{"compound": "Th4PdPt3", "space_group": "Pmm2, #25", "method": "r²SCAN", "ε_2^inter(0.5 eV)": 60, "ε_2^inter(0.75 eV)": 38, "ε_2^inter(1 eV)": 35, "ε_2^inter(1.25 eV)": 26, "ε_2^inter(1.5 eV)": 21, "ε_2^inter(2 eV)": 14}
{"compound": "Ca2Ni4GeSb3", "space_group": "P-4m2, #115", "method": "r²SCAN", "ε_2^inter(3 eV)": 8.0, "ε_2^inter(5 eV)": 7.3}
{"compound": "Mg2ZnInGa", "space_group": "P21/m, #11", "method": "r²SCAN", "ε_2^inter(0.5 eV)": 76, "ε_2^inter(0.75 eV)": 64, "ε_2^inter(1 eV)": 68, "ε_2^inter(1.25 eV)": 56, "ε_2^inter(1.5 eV)": 45, "ε_2^inter(2 eV)": 29}
{"compound": "AuGeSi", "space_group": "Amm2, #38", "method": "r²SCAN", "ε_2^inter(0.5 eV)": 0.02, "ε_2^inter(0.75 eV)": 1.1, "ε_2^inter(1 eV)": 2.8, "ε_2^inter(1.25 eV)": 7.5, "ε_2^inter(1.5 eV)": 10, "ε_2^inter(2 eV)": 12}
{"compound": "BaAu3Bi", "space_group": "C2/m, #12", "method": "r2SCAN+rVV10", "ε_2^inter(0.5 eV)": 47, "ε_2^inter(0.75 eV)": 37, "ε_2^inter(1 eV)": 27, "ε_2^inter(1.25 eV)": 23, "ε_2^inter(1.5 eV)": 20, "ε_2^inter(2 eV)": 15}
{"compound": "La3Pd4Cu4", "space_group": "Immm", "method": "r²SCAN", "ε_2^inter(3 eV)": 14, "ε_2^inter(5 eV)": 6.5}
{"compound": "PdPtAgBi", "space_group": "F-43m, #216", "method": "r²SCAN", "ε_2^inter(3 eV)": 21, "ε_2^inter(5 eV)": 6.3}
{"compound": "Sc6Ge2AsTe3", "space_group": "C2/m, #12", "method": "r²SCAN", "ε_2^inter(3 eV)": 12, "ε_2^inter(5 eV)": 8.3}
{"compound": "Ni2IrTe6", "space_group": "C2/m", "method": "r2SCAN+rVV10", "ε_2^inter(0.5 eV)": 69, "ε_2^inter(0.75 eV)": 47, "ε_2^inter(1 eV)": 38, "ε_2^inter(1.25 eV)": 35, "ε_2^inter(1.5 eV)": 30, "ε_2^inter(2 eV)": 20}
{"compound": "CaAgZn4", "space_group": "F-43m, #216", "method": "r²SCAN", "ε_2^inter(3 eV)": 11, "ε_2^inter(5 eV)": 3.3}
{"compound": "La2Pd2Ag", "space_group": "P4/mbm", "method": "r²SCAN", "ε_2^inter(3 eV)": 9.7, "ε_2^inter(5 eV)": 7.1}
{"compound": "MgIr4Si6", "space_group": "I-42m", "method": "r²SCAN", "ε_2^inter(3 eV)": 8.3, "ε_2^inter(5 eV)": 13}
{"compound": "Ba2Pt4AgIn3", "space_group": "P-4m2, #115", "method": "r²SCAN", "ε_2^inter(3 eV)": 9.5, "ε_2^inter(5 eV)": 4.6}
{"compound": "LaAgZn", "space_group": "Imm2, #44", "method": "r²SCAN", "ε_2^inter(0.5 eV)": 127, "ε_2^inter(0.75 eV)": 66, "ε_2^inter(1 eV)": 38, "ε_2^inter(1.25 eV)": 28, "ε_2^inter(1.5 eV)": 25, "ε_2^inter(2 eV)": 14}
{"compound": "Y3Ru2Si4", "space_group": "C2/m, #12", "method": "r²SCAN", "ε_2^inter(0.5 eV)": 40, "ε_2^inter(0.75 eV)": 40, "ε_2^inter(1 eV)": 31, "ε_2^inter(1.25 eV)": 25, "ε_2^inter(1.5 eV)": 18, "ε_2^inter(2 eV)": 14}
{"compound": "Ta2BC", "space_group": "Cmcm, #63", "method": "r²SCAN", "ε_2^inter(0.5 eV)": 50, "ε_2^inter(0.75 eV)": 31, "ε_2^inter(1 eV)": 22, "ε_2^inter(1.25 eV)": 17, "ε_2^inter(1.5 eV)": 12, "ε_2^inter(2 eV)": 15}
{"compound": "Ba3CaGa3", "space_group": "P63/mmc, #194", "method": "r²SCAN", "ε_2^inter(0.5 eV)": 28, "ε_2^inter(0.75 eV)": 22, "ε_2^inter(1 eV)": 20, "ε_2^inter(1.25 eV)": 18, "ε_2^inter(1.5 eV)": 19, "ε_2^inter(2 eV)": 18}
{"compound": "pyrochlore Eu2Ir2O7", "method": "r²SCAN", "ε_2^inter(3 eV)": 0.99, "ε_2^inter(5 eV)": 3.2}
{"compound": "Ca3Rh8In", "space_group": "R3m", "method": "r²SCAN", "ε_2^inter(0.5 eV)": 89, "ε_2^inter(0.75 eV)": 67, "ε_2^inter(1 eV)": 49, "ε_2^inter(1.25 eV)": 53, "ε_2^inter(1.5 eV)": 40, "ε_2^inter(2 eV)": 21}
{"compound": "Mg2NiCu4Zn", "space_group": "P4/mmm, #123", "method": "r²SCAN", "ε_2^inter(0.5 eV)": 101, "ε_2^inter(0.75 eV)": 38, "ε_2^inter(1 eV)": 21, "ε_2^inter(1.25 eV)": 17, "ε_2^inter(1.5 eV)": 22, "ε_2^inter(2 eV)": 12}
{"compound": "AgTe2", "space_group": "Pa-3, #205", "method": "r2SCAN+rVV10", "ε_2^inter(3 eV)": 6.1, "ε_2^inter(5 eV)": 8.1}
{"compound": "HfTiMo4", "space_group": "F-43m, #216", "method": "r²SCAN", "ε_2^inter(0.5 eV)": 24, "ε_2^inter(0.75 eV)": 23, "ε_2^inter(1 eV)": 48, "ε_2^inter(1.25 eV)": 49, "ε_2^inter(1.5 eV)": 48, "ε_2^inter(2 eV)": 41}
{"compound": "Ni2Pt", "space_group": "Immm, #71", "method": "r²SCAN", "ε_2^inter(3 eV)": 10, "ε_2^inter(5 eV)": 5.2}
{"compound": "TiTa4B6", "space_group": "Cmmm, #65", "method": "r²SCAN", "ε_2^inter(0.5 eV)": 59, "ε_2^inter(0.75 eV)": 46, "ε_2^inter(1 eV)": 36, "ε_2^inter(1.25 eV)": 32, "ε_2^inter(1.5 eV)": 27, "ε_2^inter(2 eV)": 20}